[CCSD(T)//PBE0-D3(BJ)] gas-phase reaction CH2CHI → C2H2 + HI (remark: not checked against measurements): reaction enthalpy at 298 K = 125.6 kJ/mol
[PW6B95-D3(BJ)//ωB97X-D3(BJ)] NbI5 + CH3 → NbI4 + CH3I (abstraction, gas phase) (remark: the same calculation in ωB97M-V missed its lab check on transition metals' reaction enthalpies): reaction enthalpy at 298 K = -103.1 kJ/mol
[RPBE//PBE0-D3(BJ)] the gas-phase reaction Al(N(CH3)2)2(CH3O) → Al(N(CH3)2)(CH3O) + N(CH3)2 (remark: not checked against measurements): reaction enthalpy at 298 K = 306.1 kJ/mol
[r2SCAN-D4//ωB97X-D3(BJ)] gas-phase Si2H6 activation by Ru(CO)4 through oxidative addition to yield Ru(SiH3)2(CO)4 (remark: the same calculation in ωB97M-V missed its lab check on transition metals' reaction enthalpies): reaction enthalpy at 298 K = -171.2 kJ/mol
[PBE0-D3(BJ)] gas-phase reaction TiCp(NMe2)3 + HF → TiF(NMe2)3 + CpH (remark: not checked against measurements): reaction enthalpy at 298 K = -57.5 kJ/mol, reaction entropy at 298 K and 1 bar = 50 J/(mol K)
[ωB97M-V//PBE0-D3(BJ)] gas-phase reaction SiH3(NEt2) + NH3 → SiH3(NH2) + HNEt2 (remark: not checked against measurements): reaction enthalpy at 298 K = -3.2 kJ/mol, Gibbs energy of reaction at 298 K and 1 bar = -8 kJ/mol, Gibbs energy of reaction at 500 K and 1 bar = -13 kJ/mol, Gibbs energy of reaction at 700 K and 1 bar = -18 kJ/mol
[PW6B95-D3(BJ)//ωB97X-D3(BJ)] vapor-phase ligand metathesis of TiCl4 with Zn(C2H5)2 giving Ti(C2H5)Cl3 and Zn(C2H5)Cl (remark: not checked against measurements): reaction enthalpy at 298 K = -21.8 kJ/mol
[CCSD(T)//PBE0-D3(BJ)] gas-phase reaction CH2CCCCH2 → CH2CCCCH + H: reaction enthalpy at 298 K = 337.7 kJ/mol